DFT results

r2SCAN with spin–orbit coupling predicts that TaZn2 (P63/mmc) (after r2SCAN structural relaxation) has a ballistic-limit conductance per cross-sectional area, current crossing the (0001) plane of 0.304 ×10¹⁵ S/m², a ballistic-limit conductance per cross-sectional area, current crossing the (10-10) plane of 0.243 ×10¹⁵ S/m², a ballistic-limit conductance per cross-sectional area, current crossing the (11-20) plane of 0.239 ×10¹⁵ S/m² and a ballistic-limit conductance per cross-sectional area, current crossing the (10-11) plane of 0.262 ×10¹⁵ S/m².

ωB97M-V//PBE0-D3(BJ) predicts that the gas-phase reaction Cu(allyl)2 → Cu(allyl) + allyl (remark: not checked against measurements) has a BDE at 298 K of 135.8 kJ mol⁻¹, a ΔrG (298 K, 1 bar) of 87 kJ mol⁻¹, a ΔrG (500 K, 1 bar) of 52 kJ mol⁻¹ and a ΔrG (700 K, 1 bar) of 17 kJ mol⁻¹.

r²SCAN gives wurtzite AlN with Mg on 4.17% of the cation sites and Sn on 4.17% of the cation sites (stress-free, one quasi-random Al44Mg2Sn2N48 cell) a √(C33^D/ρ) of 10.59 km/s.

r²SCAN gives Mo (Im-3m) ((111) equi-biaxial tensile straining with free Poisson relaxation perpendicular to the plane) a length of the most stretched Mo–Mo bond at 0% biaxial strain of 2.729 angstrom, a length of the most stretched Mo–Mo bond at 0.8% biaxial strain of 2.746 angstrom, a length of the most stretched Mo–Mo bond at 2% biaxial strain of 2.772 angstrom and a length of the most stretched Mo–Mo bond at 4% biaxial strain of 2.817 angstrom.

rev-vdW-DF2 predicts that CH3CH(CH2)NC(CH2)N(ads) on NiSi(111) with Ni/Si termination has a nearest surface Si distance from adsorbate C of 1.94 angstrom, a nearest surface Si distance from adsorbate N of 1.74 angstrom, a nearest surface Ni distance from adsorbate N of 1.94 angstrom, a length of the longest C-C bond within the adsorbed species of 1.55 angstrom and a d_max(C-N) within the adsorbate of 1.47 angstrom.

r2SCAN-D4//ωB97X-D3(BJ) predicts that gaseous Ir(EtCp)2 (name: bis(ethylcyclopentadienyl)iridium) (remark: not checked against measurements) has an IE_v of 4.51 eV, an IP_ad of 3.85 eV, an adiabatic electron affinity (EA_a) of 0.58 eV and an anion VDE of 1.27 eV.

PBEsol + Boltzmann transport with a constant relaxation time predicts that CaPtAs (I41md) (after r2SCAN structural relaxation) (remark: the same calculation in r2SCAN missed its lab check on Hall coefficients for a constant mean free path; a component's sign depends on the scattering that is assumed; so anisotropic that a polycrystal's value can lie far from the mean) has a normal Hall coefficient at 295 K (low field along a, negative for n-type conduction) of 5.39 ×10⁻¹⁰ m³/C, a 295 K low-field ordinary Hall coefficient (B along c, electrons negative, holes positive) of -0.425 ×10⁻¹⁰ m³/C and an orientationally averaged weak-field ordinary Hall coefficient at 295 K of 3.46 ×10⁻¹⁰ m³/C.

r2SCAN on HSE06 geometries gives interstitial Ni in 4H-SiC (P63mc) (4H polytype, charge +1, spin 1/2, about Cs symmetry, nucleus: Si with 4 C at 1.85 to 2.00 Å and 1 Ni at 2.26 Å, 2.26 Å from the atom with the most spin) (remark: the isotropic part lacks core polarization) an isotropic part of the ²⁹Si hyperfine tensor of -2.93 MHz and a ²⁹Si dipolar hyperfine coupling T (A∥ = a_iso + 2T) of -5.27 MHz.

RPBE//r2SCAN+rVV10 gives the etch reaction Ru(s) + Hacac(g) → Ru(acac)(g) + 0.5 H2(g) of bulk Ru crystal (P63/mmc) (remark: only r2SCAN+rVV10 has a lab check's verdict; another spin state is close in energy) an overall reaction energy, normalized per atom removed of 4.56 eV.

r²SCAN gives an O atom (bonded to 1 Ga and 3 Zn; 2.65 Å from the defect) at an O vacancy holding one H (charge +1; as H on metal; the missing O was bonded to 2 Ga and 1 Zn; nearest metals Ga at 1.7 Å, Zn at 2.9 Å, Ga at 3.0 Å, Zn at 3.4 Å and Zn at 3.4 Å) in amorphous Ga-Zn oxide (Ga:Zn = 1:2) (remark: not checked against measurements; a learned potential made the glass; without the cell's charged background, about 0.2 eV higher per unit of positive charge; with the core hole its sign may differ) an initial-state oxygen 1s core-electron binding energy minus its mean value in the film without defects of 0.20 eV and an initial-state O 1s core-level binding energy shift relative to the same atom in the defect-free structure of -0.48 eV.

HSE predicts that Cd on C's site in C (Fd-3m) (in its lowest form at each charge) has a relaxation volume in charge state 0 of 14.9 Å3, a formation energy sensitivity to equibiaxial tensile strain in the (001) plane for the defect with charge 0, ∂E_form/∂ε of -770 meV/%, a rate of change of the formation energy with uniaxial-stress tensile strain along [110], q = 0, lowest value over orientations of -426 meV/% and a strain sensitivity of the defect formation energy under [110] uniaxial tensile stress, signed maximum over orientations (q = 0) of -337 meV/%.

ωB97M-V//ωB97X-D3(BJ) predicts that the gas-phase dissociation Ir(C5Me5)(cod)⁺ → Ir(C5Me5)⁺ + cod (cod: 1,5-cyclooctadiene) (remark: not checked against measurements) has a dissociation energy at 0 K of 4.65 eV.

r2SCAN ΔSCF on HSE06 geometries gives an O atom (bonded to 1 Si at 1.62 Å and 1 Sn at 1.95 Å with an angle of 131°; 0.6 Å into the amorphous SiO2 from the interface) in a stack of amorphous SiO2 on rutile SnO2(101) (remark: atoms' shifts narrowly missed their lab check; one small model of the interface; includes this model's interface dipole) a core-level O 1s binding-energy shift (relative to the mean line inside the rutile SnO2) of -0.22 eV.

r2SCAN+rVV10 gives a single W adatom on a single pseudomorphic layer of Ti on Ta(110) (remark: this method missed its lab check on metal adatoms; the program warned about an electronic state; the added element's arrangement is assumed) an E_ads (vs. isolated atom, negative = bound) of -5.411 eV.

ωB97X-D3(BJ) predicts that the product complex of the vapor-phase ligand redistribution WO2Cl2 + Zn(C2H5)2 → WO2(C2H5)Cl + Zn(C2H5)Cl (spin multiplicity 1) has a zinc–chlorine distance for the bond that the reaction forms of 2.29 angstrom and a MBO(Zn–Cl) for the bond formed during the reaction of 0.62.

rev-vdW-DF2//r2SCAN+rVV10 gives the reaction O-H* + Ru(EtCp)2 → O-Ru(EtCp)* + EtCpH (Ru(EtCp)2 = bis(ethylcyclopentadienyl)ruthenium) at a full inhibitor layer of butanethiol (bound by BuSH + OH* → C4H9S* + H2O; 2.7 per nm²) on amorphous TiO2 with 4.1 OH per nm² (1.46 nm² cell) (remark: not checked against measurements; an unconfirmed saddle; one patch of a glass that a learned potential made) a transition-state level, with the zero of energy at the separated reactants of 1.56 eV, a barrier height measured from the adsorbed state of 2.38 eV and a TS energy on the inhibited surface relative to that on the uninhibited surface, each at its best site of 1.11 eV.

ωB97M-V//ωB97X-D3(BJ) gives the Br-loss channel forming AlBr2(C2H4)⁻ in DEA to gaseous AlBr3(C2H4) (remark: not checked against measurements) a thermodynamic threshold (T = 0 K) of 1.43 eV.

ωB97M-V/SMD//B3LYP-D4 with no outer waters gives [Ti(C2H5NO2)(OH)3(H2O)2]⁺ in aqueous solution (distorted octahedral, singlet, ligand bound by 1 carboxyl O, protonated at amine N; ligand, in any protonation state: glycinate) a Wiberg bond index (WBI) for Ti–O(carboxyl) of 0.47, a lowest Ti–OH WBI of 0.83, a max Wiberg BO for Ti–hydroxo bonds of 1.05, a lowest Ti–OH2 Wiberg bond index of 0.22 and a WBI_max(Ti–OH₂) of 0.27.

PBE0-D3(BJ)//ωB97X-D3(BJ) gives the reaction SO2F(g) + e⁻ → SO2⁺(g) + F(g) + 2e⁻ (remark: not checked against measurements) a thermodynamic threshold (T = 0 K) of 14.20 eV.

TASK on r2SCAN geometries gives P-4m2 Si3Ge with 3.8×10²⁰ B atoms/cm³ occupying 3.12% of the Ge positions (ordered alloy, neutral dopants in a periodic supercell, undoped r2SCAN lattice parameters, without SOC) (remark: the same calculation in HSE06 missed its lab check) a calculated bandgap shift of the undoped host with the same number of holes and a uniform compensating background of 0.008 eV, an optical effective mass for the same hole doping modelled by a uniform neutralising background instead of dopants of 0.295 m_e and an unscreened intraband plasma energy ħω_p of the undoped host cell charged with an equal number of holes in jellium of 1.33 eV.

ωB97X-D3(BJ) predicts that gaseous CoH(CO)3⁺ (doublet, cation of: tricarbonylhydridocobalt) has a ∠(C–Co–H)_max of 180 deg.

r2SCAN with spin–orbit coupling + Boltzmann transport with a constant mean free path predicts that BaPd2P4 (I4/mmm) (r2SCAN structure) (remark: the same calculation in r2SCAN missed its lab check) has an apparent carrier concentration from the magnitude of the mean Hall coefficient at 295 K of 0.442 ×10²² cm⁻³ and a μH/λ at 295 K (mean free path λ in nm) of 4.53 cm2/V·s.

HSE06 on r2SCAN geometries predicts that an ordered alloy with Be on 1 of 8 Ga sites in GaN (P63mc) (wurtzite structure, neutral Ga7BeN8 cell of symmetry P3m1, in tension along [0001], other stresses relaxed) (remark: not checked against measurements; earlier instabilities weren't tested) has a theoretical tensile strength (estimated at the strain of the r2SCAN stress peak) of 26.6 GPa.

HSE06 on r2SCAN geometries gives an O atom (neighbours Ga at 1.88 Å (which has 4 O), Zn at 1.98 Å (4 O), Zn at 2.01 Å (5 O); 2.98 Å from the defect) at an O vacancy holding one H (charge +1; as H on metal; the missing O was bonded to 2 Ga and 1 Zn; nearest metals Ga at 1.7 Å, Zn at 1.8 Å, Ga at 3.0 Å, Zn at 3.5 Å and Zn at 3.5 Å) in amorphous GaZnO_x (Ga/Zn = 1/5) (remark: such values missed their lab check; a learned potential made the glass; includes a lasting rearrangement of the glass) a ¹⁷O quadrupolar coupling constant C_Q of 5.45 MHz and an electric field gradient asymmetry parameter of 0.34.

r2SCAN ΔSCF on r2SCAN+rVV10 geometries gives an F atom (in F4P; bonded to P; F-P 1.59 Å; one of 2 alike) of reacted PF5 (split into F4HOP (with OH from the slab, with no bond to the surface) and F (on Al)) on hydroxylated α-Al2O3(0001), with 15.3 bridging OH per nm² (coverage 0.73 per nm²) (remark: its lab check passed, but had no case like this; other products may be lower) a F 1s binding energy (referenced to the vacuum level of the adsorbate-free surface, calibrated to one measured line) of 691.50 eV.

ωB97M-V//ωB97X-D3(BJ) gives the gas-phase dissociation HfCl(OMe)2⁺ → HfCl(OMe) + OCH3⁺ (rearranged) (remark: not checked against measurements; the spin-orbit correction may lower a closed shell slightly too much) a dissociation energy at 0 K of 5.57 eV.

r2SCAN+rVV10//rev-vdW-DF2 predicts that surface-bound CH3C on the mixed Al/Ir-terminated (110) plane of IrAl (cell cross-section 1.02 nm^2) (remark: not checked against measurements; at best metastable in rev-vdW-DF2; a forced packing, past saturation; lies above a mixture of thinner and denser layers in rev-vdW-DF2) has an average formation energy per adsorbate at a coverage of 10.8 nm⁻², relative to gas-phase CH4 and H2 of 3.05 eV.

r²SCAN gives an In atom (bonded to 5 O; to 6 O without the defect; 2.55 Å from the defect) at interstitial H (charge -1; as a hydroxyl; nearest metals In at 2.6 Å, In at 2.6 Å, Ga at 2.6 Å, In at 3.0 Å and In at 3.1 Å) in amorphous In-Ga-Zn oxide (In:Ga:Zn = 2:1:1) (remark: such values missed their lab check, which had only other elements; a learned potential made the glass; it may ionize in a larger cell; metals trap two of the electrons, and in HSE06 such forms are almost never as stable as charge +1; includes a lasting rearrangement of the glass) a ¹¹⁵In quadrupolar coupling constant C_Q of -196 MHz and an electric field gradient asymmetry parameter of 0.87.

ωB97X-D3(BJ) predicts that gaseous GaMe2(iBu)⁻ (doublet, anion of: isobutyldimethylgallium) (remark: the ion is at best metastable) has a net atomic charge of gallium in the Hirshfeld scheme of 0.04 e, a q_Hirshfeld per Me ligand of -0.33 e, a Hirshfeld charge on the isobutyl ligand of -0.36 e, a spin population (Hirshfeld) of the gallium atom of 0.73, a Hirshfeld spin population per CH3 ligand of 0.08 and a Hirshfeld spin population on the isobutyl ligand of 0.09.

transition-state theory on rev-vdW-DF2//r2SCAN+rVV10 gives the reaction Ru(tmm)(CO)3 → Ru(tmm)(CO)2* + CO* (Ru(tmm)(CO)3 = tricarbonyl(trimethylenemethane)ruthenium) at a full inhibitor layer of diethyl sulfide (bound by Et2S → C4H9S* + ½ H2; 2.7 per nm²), less one molecule per cell, on bare Cu(111) (1.48 nm² cell, gas at 10 Pa) (remark: not checked against measurements; the inhibitors move aside, over an unknown barrier; with estimated vibrations) an Arrhenius activation energy for reaction from the adsorbed state (250 °C) of 0.44 eV, a common logarithm of the forward reaction rate coefficient (per second, from the adsorbed state) at 250 °C of 8.8, a lg(k_rev/s⁻¹), T = 250 °C of 6.3 and a log10 of the site-normalised forward rate (s⁻¹) at 250 °C, reverse step neglected of -2.1.

transition-state theory on PBE0-D3(BJ) gives the gas-phase reaction Si(NEt2)4 + NH3 → Si(NH2)(NEt2)3 + HNEt2 (remark: not checked against measurements; the barrier from the reactants' complex may be much higher) a log10 of the reaction frequency per molecule (s⁻¹) in 100 Pa of co-reactant at 200 °C of -17.6, a log10 of the reaction frequency per molecule (s⁻¹) in 100 Pa of co-reactant at 300 °C of -14.2 and a log10 of the reaction frequency per molecule (s⁻¹) in 100 Pa of co-reactant at 400 °C of -11.7.

r2SCAN + Boltzmann transport gives W2CoB2 (Immm) (remark: this method missed its lab check) an electrical resistivity due to phonon scattering at 373 K, current along a of 24.1 μΩ·cm, a ρph along the b axis at 373 K of 18.0 μΩ·cm, an electron-phonon resistivity at 373 K along [001] of 33.3 μΩ·cm and an orientationally averaged phonon-limited resistivity at 373 K of 23.6 μΩ·cm.